Calculated properties

When IrSnTe4 [C2/m, No. 12] (+4.5% uniaxial strain along [001], other dimensions held) is calculated with r2SCAN+SOC, the calculated band gap is 0.00 eV.
When AgSO4 [P-1] (-3% biaxial strain in the (010) plane) is calculated with hybrid DFT (HSE06) (remark: doubtful), the calculated smallest direct gap is 1.396 eV.